Calculations on O$_6$PbSr$_2$Zr (P4/mmm, no. 123) with revPBE yield an electron effective mass of 0.22 m₀.
With LDA, we obtain for ZrSi5N8 (I-4) (+1.5% biaxial strain in the (001) plane, other dimensions held) (remark: doubtful) an electron effective mass of 1.10 m₀.
Calculations on GeN$_8$Si$_5$ (Cc, no. 9) ((001)-plane biaxial strain: -1%) with PBEsol yield an electron effective mass of 0.52 m₀.
Calculations on GeO$_4$Si (C222$_1$, no. 20) with PBE yield an electron effective mass of 0.63 m₀.
With PW91, we obtain for GePb$_4$SeTe$_4$ (R3m, no. 160) (remark: doubtful) an electron effective mass of 0.15 m₀.
With PBEsol, we obtain for Cl$_6$Cs$_2$GeSn (P4/mmm, no. 123) (remark: doubtful: the gap is so narrow that the bands may be inverted) an electron effective mass of 0.11 m₀.
Calculations on Na$_2$O$_2$Pt (Immm, no. 71) ((001)-plane biaxial strain: +1.2%) with PBE yield an electron effective mass of 0.89 m₀.
With optB88-vdW, we obtain for HfO$_8$SiZr$_2$ (I$\bar{4}$2m, no. 121) (cell parameters taken from HfZr$_2$TiO$_8$) an electron effective mass of 1.49 m₀.